Computed values

RbYbBr3 (Pnma); r²SCAN+rVV10; electron DOS effective mass: 0.32 mₑ; effective density of states for electrons at room temperature: 4.5e+18 cm⁻³; energy difference between the first and second conduction bands: 0.69 eV; DOS effective mass m*$_{DOS}$ (holes): 46 mₑ; valence-band effective DOS at room temperature: 7.8e+21 cm⁻³; E(VB) − E(VB−1): 0.00 eV
ordered In$_{1.5}$Al$_{0.5}$F$_3$ (Immm); r²SCAN; first-neighbor distance r(Al–F): 1.80 angstrom; first-neighbor distance r(In–F): 2.66 angstrom